## beryllium phosphide (P42/nmc, #137), element: Be
r²SCAN results
Vzz(Be): -0.35 10²¹ V/m²
ηQ(Be): 0.75
quadrupole coupling of ⁹Be: 0.448 MHz
quadrupole resonance frequency of ⁹Be: 0.244 MHz

## AlSbOF4 (Cc)
HSE results
calculated smallest valence-to-conduction band separation at the same k-point: 5.02 eV

## LaPt2O4 (I41/a)
r²SCAN results
enthalpy of formation: -1.78 eV per atom

## CsNaCaSiO4 (I-4, #82)
r²SCAN results
calculated smallest valence-to-conduction band separation at the same k-point: 4.16 eV

## TlPd2Se3 (P-3m1, #164)
r2SCAN+rVV10 results
shear modulus μ: 19 GPa
Young's modulus (Y): 50 GPa

## Rb2Pd3S4 (Fddd, #70)
r2SCAN+rVV10 results
density ρ: 4.75 g cm⁻³
formation energy with respect to competing phases: -48 meV atom⁻¹
cohesive energy: 3.89 eV per atom

## LaMgCu2 (R-3m, #166)
r²SCAN results
enthalpy of formation: -0.15 eV per atom

## NaNbO2 (P63/mmc, #194)
GGA-PBE results
net spin moment: 0.00 μB/atom